Simulation summary

| compound | space group | functional | mean atomic volume [Å³ per atom] |
|---|---|---|---|
| Ba2RhIrSn4 | Amm2 | r²SCAN | 26.8 |
| Sc5Rh3 | Cmmm | r²SCAN | 18.0 |